Formula	Case	Functional	Remark	Result
H-transfer step from adsorbed CHCHCHC to the Ru(0001) surface, CHCHCHC* → CCHCHC* + H*	-	r²SCAN+rVV10//rev-vdW-DF2	not checked against measurements	ΔE_rxn (species adsorbed separately) -0.27 eV
OH-terminated amorphous Al2O3 (7.2 OH nm⁻²)	reaction O-H* + MoCp2H2 → O-MoH2(C5H5)* + CpH (MoCp2H2 = bis(cyclopentadienyl)dihydridomolybdenum) at a full inhibitor layer of acetylacetone (enol) (bound by Hacac + OH* → C5H7O2* + H2O; 3.6 per nm²), less one molecule per cell,, surface cell area 1.11 nm²	HSE06-D3(BJ)//r²SCAN+rVV10	not checked against measurements; one patch of a glass that a learned potential made; the separated products may be too high; the slab has a lower form	overall reaction energy, separated reactants to separated products 1.48 eV